According to r²SCAN+rVV10, AlMg2AgTe4 in I-4 has a density of 4.53 g/cm³, an energy relative to competing phases of 13 meV per atom and a cohesive energy (E_coh) of 3.27 eV atom⁻¹. According to r²SCAN+rVV10, half-Heusler SnCuMg has a density of 5.89 g/cm³, an energy relative to competing phases of -33 meV per atom, a cohesive energy (E_coh) of 3.31 eV atom⁻¹ and a DOS(E_F) of 0.32 per eV per atom. According to DFT-r2SCAN, GeSb4As3 in R3m has a density of 6.10 g/cm³, a cohesive energy (E_coh) of 2.79 eV atom⁻¹ and a DOS(E_F) of 0.196 per eV per atom. According to r²SCAN+rVV10, Pt2BaAs in I41/amd has a density of 9.13 g/cm³, an energy relative to competing phases of 76 meV per atom, a cohesive energy (E_coh) of 5.19 eV atom⁻¹ and a DOS(E_F) of 0.30 per eV per atom. At the r²SCAN+U level, NiCsO2 in C2/m shows a density of 4.24 g/cm³ and an energy relative to competing phases of 5 meV per atom. At the r²SCAN+rVV10 level, Pt2GeTe in Pmc21 shows a density of 12.37 g/cm³, an energy relative to competing phases of 180 meV per atom, a cohesive energy (E_coh) of 4.93 eV atom⁻¹ and a DOS(E_F) of 0.38 per eV per atom. At the r²SCAN+rVV10 level, AlZnCuAgSe4 in I-4 shows a density of 5.30 g/cm³, an energy relative to competing phases of 49 meV per atom, a cohesive energy (E_coh) of 3.50 eV atom⁻¹ and a DOS(E_F) of 0.82 per eV per atom. At the DFT-r2SCAN level, ordered Ga0.5Al0.5Bi in P-4m2 shows a density of 6.64 g/cm³, an energy relative to competing phases of 5 meV per atom, a cohesive energy (E_coh) of 2.76 eV atom⁻¹ and a DOS(E_F) of 0.02 per eV per atom. At the r²SCAN+rVV10 level, Bi4In4YLa3Sb4 in Pm shows a density of 7.96 g/cm³, an energy relative to competing phases of 25 meV per atom, a cohesive energy (E_coh) of 3.80 eV atom⁻¹ and a DOS(E_F) of 0.25 per eV per atom. According to DFT-r2SCAN, AuLuO2 in R-3m has a density of 10.74 g/cm³, an energy relative to competing phases of 58 meV per atom and a cohesive energy (E_coh) of 5.78 eV atom⁻¹. At the DFT-r2SCAN level, Ni7Sr8H24 in Pm-3m shows a density of 4.72 g/cm³, an energy relative to competing phases of 5 meV per atom, a cohesive energy (E_coh) of 3.13 eV atom⁻¹ and a DOS(E_F) of 0.14 per eV per atom. At the DFT-PBEsol level, BaPt3Si in P4mm shows a density of 13.01 g/cm³, an energy relative to competing phases of 8 meV per atom and a DOS(E_F) of 0.16 per eV per atom. According to r²SCAN+U, MoTiNa2O6 in R3 has a density of 4.21 g/cm³ and an energy relative to competing phases of 54 meV per atom. According to r²SCAN+rVV10, In4AsP3 in I-42m has a density of 4.99 g/cm³, an energy relative to competing phases of 2 meV per atom and a cohesive energy (E_coh) of 3.39 eV atom⁻¹. According to DFT-r2SCAN, AlMoB4 in P6/mmm has a density of 5.36 g/cm³, an energy relative to competing phases of 85 meV per atom, a cohesive energy (E_coh) of 5.84 eV atom⁻¹ and a DOS(E_F) of 0.38 per eV per atom. According to DFT-r2SCAN, La2Sr2Ge2O9 in P21/c has a density of 4.98 g/cm³, an energy relative to competing phases of 10 meV per atom and a cohesive energy (E_coh) of 5.93 eV atom⁻¹. At the DFT-r2SCAN level, Zr11KN12 in P-3m1 shows a density of 6.66 g/cm³, an energy relative to competing phases of 15 meV per atom, a cohesive energy (E_coh) of 6.87 eV atom⁻¹ and a DOS(E_F) of 0.25 per eV per atom. According to DFT-r2SCAN, OsTe2 in Pa-3 has a density of 11.07 g/cm³, an energy relative to competing phases of 15 meV per atom and a cohesive energy (E_coh) of 4.35 eV atom⁻¹. At the r²SCAN+U level, orthorhombic Nb2Ni4O9 in Pbcn shows a density of 5.90 g/cm³ and an energy relative to competing phases of 12 meV per atom. At the DFT-r2SCAN level, Bi8Mg24N7 in Pm-3m shows a density of 5.65 g/cm³, an energy relative to competing phases of 22 meV per atom, a cohesive energy (E_coh) of 2.95 eV atom⁻¹ and a DOS(E_F) of 0.11 per eV per atom. At the DFT-r2SCAN level, wurtzite GaN shows a density of 6.09 g/cm³, an energy relative to competing phases of -625 meV per atom and a cohesive energy (E_coh) of 4.44 eV atom⁻¹. As measured, it has a density of 6.1 g/cm³ (hexagonal, 293 K) and a cohesive energy of 206 kcal/mol. According to r²SCAN+U, TaNi2Bi3O9 in P21/c has a density of 9.51 g/cm³. At the DFT-r2SCAN level, TcMo4SiB2 in Amm2 shows a density of 8.95 g/cm³, an energy relative to competing phases of 87 meV per atom, a cohesive energy (E_coh) of 6.07 eV atom⁻¹ and a DOS(E_F) of 0.51 per eV per atom. According to r²SCAN+rVV10, CuZn2GaS4 in I-4 has a density of 4.32 g/cm³, an energy relative to competing phases of 5 meV per atom and a cohesive energy (E_coh) of 3.69 eV atom⁻¹.